DFT results

HSE06 run on CdSn2IBr5 (space group Cm) (remark: doubtful) finished: directionally averaged hole effective mass (harmonic mean) = 1.036 m_0
PBEsol run on Cd6BeS7 (space group R3m) finished: density ρ = 4.645 g/cc, ⟨d_NN⟩ = 2.427 angstrom, a-axis length = 4.016 angstrom, unit-cell edge length c = 69.73 angstrom, average distance from the Be site to its 4 nearest neighbors = 2.299 angstrom
MS1 run on tetragonal Ca₂MgNSb (space group P4/mmm, no. 123), constrained to the Ca₂MgNBi lattice finished: theoretical electronic band gap = 0.00 eV
HSE06 run on trigonal NaSrIrH₆ (space group P3m1, no. 156) finished: theoretical direct band gap = 4.092 eV
r2SCAN run on tetragonal MgZrRuCu (space group P4mm, no. 99) finished: density ρ = 7.042 g/cc, ⟨d_NN⟩ = 2.719 angstrom, a-axis length = 3.261 angstrom, unit-cell edge length c = 6.213 angstrom, average distance from the Cu site to its 14 nearest neighbors = 2.976 angstrom
rVV10 run on monoclinic Zr₂SSe₂Te (space group Cm, no. 8), -1.5% strain along the [010] axis, no transverse cell relaxation (remark: without LO-TO splitting) finished: top zone-centre optical mode = 289 cm^-1
HSE06 run on 4H-zinc monosulfide finished: a-axis length = 3.835 angstrom, unit-cell edge length c = 12.55 angstrom, density ρ = 4.051 g/cc, ⟨d_NN⟩ = 2.349 angstrom, shortest Zn–neighbor distance in the first coordination shell = 2.348 angstrom, maximum first-shell Zn–neighbour separation r_max = 2.353 angstrom [experiment: a = 3.82, c = 12.48 Å (4H); ZnS (phase not stated): density 4.102 g/cm³]
HSE06 run on orthorhombic yttrium orthoscandate (space group Imma, no. 74), at a pressure of 5 GPa finished: theoretical direct band gap = 5.344 eV
HISS run on CdHg3TeSe3 (space group Cm) finished: theoretical electronic band gap = 0.57 eV
r2SCAN run on tetragonal Mg₂InBi (space group P4/mmm, no. 123) finished: a-axis length = 4.837 angstrom, unit-cell edge length c = 4.259 angstrom, density ρ = 6.206 g/cc, ⟨d_NN⟩ = 3.222 angstrom, Mg–neighbour distance averaged over the 12 closest atoms = 3.288 angstrom
PBEsol run on orthorhombic WAlS₄ (space group Cmmm, no. 65) (remark: without LO-TO splitting) finished: top zone-centre optical mode = 436 cm^-1
optB86b-vdW run on triclinic H₂SeCl (space group P1, no. 1), at a pressure of 2 GPa finished: theoretical direct band gap = 2.494 eV